{"compound": "(101)-oriented alpha-cristobalite SiO2 with a silanol number of 4.9 OH/nm2 (all single silanols)", "system": "reaction O-SiH(NMe2)2* + NH2 → O-Si(NMe2)2* + NH3 (hydrogen abstraction by a radical; following O-H* + SiH(NMe2)3 → O-SiH(NMe2)2* + HNMe2; the grafted Si is bonded to one O of the surface), 1.63 nm² supercell", "method": "r²SCAN+rVV10", "remark": "charges from the smooth valence density", "Bader charge of the reacting Si atom at the transition state [e]": 2.94, "Bader charge of the reacting H atom at the transition state [e]": -0.45, "Bader charge of the reacting N atom at the transition state [e]": -1.03}